Calculations on PaC (Fm-3m) with Ziman's formula (on r2SCAN's electron-phonon coupling, with PBEsol's spin-orbit correction) yield a rise of the phonon-limited resistivity with temperature at 300 K in r2SCAN, with any correction for spin-orbit coupling of 0.419 % per K.

Calculations on CuBa$_{2}$TeO$_{6}$ (C2/m, monoclinic) with r2SCAN+U with the gap of HSE06, with independent particles yield a film's extinction coefficient k at 193 nm of 0.34 and a film's refractive index n at 193 nm of 2.08.